Calculated properties

Formula; Space group; System; Functional; Remark; Result; lab value
AlIn2GaO6; R3; -; MACE-MPA-0+D3(BJ) (machine-learned potential); -; "elastic stiffness constant C44 77.77 GPa; maximum zone-centre phonon frequency ω_max of the modelled cell 648.6 cm^-1; mixing energy relative to In3GaO6 and Al3GaO6 in the R3 structure 23.11 meV per atom; polycrystalline Poisson's ratio ν (Hill average) 0.291; longitudinal acoustic velocity (polycrystalline average) 6.638 km s⁻¹; aggregate shear-wave velocity V_S 3.603 km s⁻¹"; -
TiNbRu2; Fm-3m; (110) surface, 6.6 Å film; PBEsol; -; density of states N(E) averaged over approximately E_F ± 0.2 eV 0.690 states/eV per atom; -
rock-salt HfN; Fm-3m; O substituting for N, 1 in 16; rev-vdW-DF2; -; density of states N(E) averaged over approximately E_F ± 0.4 eV 0.302 states/eV per atom; -
C54 titanium disilicide; -; (001) face, 8.5 Å thick film; PBE; -; workfunction 3.71 eV; TiSi2 (Fddd): work function = 4 eV
KNa3Ga6; I4mm; -; LDA; -; "density 3.821 g/cm3; mean nearest-neighbor separation 2.723 Å; unit cell dimension a 5.864 Å; lattice parameter c 13.30 Å; mean K NN distance 3.027 Å; mean Na NN distance 3.118 Å"; -
MgZnGe2O6; Pmc21; neutral vacant Zn site (VZn), 40-atom cell, μ_i = μ_i(pure element); PBE; -; formation energy E_f 5.40 eV; -
ordered Hf0.5Zr0.5S2; I-4m2; (100) face, 7.6 Å thick film; SCAN; doubtful: it includes the strain energy of another functional's geometry; surface energy γ 0.45 J m-2; -
PbS (lead sulfide); -; 2D form; PBE; -; directional harmonic mean hole mass ⟨1/m_h*⟩⁻¹ 0.179 m_0; -
CoNiAl2; P4/mmm; -; PBEsol; -; "unit cell dimension a 2.824 Å; lattice parameter c 5.766 Å; density 6.196 g/cm3; mean nearest-neighbor separation 2.457 Å; average bond length from Al to its 8 closest atoms 2.463 Å"; -
TaWN2; P3m1; (11-20) face, 9.1 Å thick film; r2SCAN; doubtful: it includes the strain energy of another functional's geometry; surface energy γ 1.07 J m-2; -
fcc aluminum; -; (311) face, 3.6 Å thick film; LDA; -; workfunction 4.31 eV; Al (Fm-3m): work function = 4.26 eV
SnGeI4; P2/m; -; rVV10; -; "density 4.926 g/cm3; mean nearest-neighbor separation 3.101 Å; average bond length from Ge to its 6 closest atoms 3.082 Å; average bond length from Sn to its 6 closest atoms 3.211 Å"; -
TiW3Fe8; P3m1; -; PBEsol; doubtful: it includes the strain energy of another functional's geometry; E_form -0.05 eV per atom; -
TiTa; Cmmm; (010) surface, 9.3 Å film; EAM (force field); -; surface energy γ 1.65 J m-2; -
TaWMoP3; Amm2; -; PBEsol; -; "unit cell dimension a 3.214 Å; lattice parameter b 3.237 Å; lattice parameter c 16.86 Å; density 10.49 g/cm3; mean nearest-neighbor separation 2.459 Å; minimum distance between any two atoms 2.445 Å"; -
zincblende Si0.5Ge0.5; -; neutral interstitial H atom (H_i), 32-atom supercell; PBEsol; -; greatest distance moved by any host atom 0.511 Å; -
CoPtNi; I4mm; (110) face, 5.6 Å thick film; r2SCAN; -; theoretical band gap 0.00 eV; -
AgCuAl3; P3m1; (11-20) face, 8.4 Å thick film; PBE; -; workfunction 4.26 eV; -
WMo3Se4Te4; Pm; neutral vacant Te site (VTe) (site 2 of 4), 24-atom supercell; rev-vdW-DF2; -; "mean radial displacement of the defect's first coordination shell (positive outward) -0.081 Å; greatest distance moved by any host atom 0.098 Å"; -
Cs4Au6S5; P31m; neutral interstitial Cs (Cs_i), 30-atom supercell; PBE; -; "theoretical widest band gap in the vicinity of the Fermi level 2.308 eV; theoretical HOMO-LUMO energy gap ΔE_HL 0.000 eV"; -
SrZrAs2; R-3m; neutral Zr vacancy, 28-atom cell, from the pure elements; PBE+rVV10L; doubtful: it includes the strain energy of another functional's geometry; formation energy E_f 5.77 eV; -
FeB-type titanium monosilicide; Pnma; neutral vacant Si site (VSi), supercell size: 32 atoms, chemical potential limit: Si-rich; MACE-MPA-0 (machine-learned potential); -; formation energy E_f 2.28 eV; -
Sb4SeS3Te2; Pm; -; PBE+D3(BJ); -; E_form -0.27 eV per atom; -
YSc2AlN4; P2/m; -; PBEsol; -; theoretical band gap 0.24 eV; -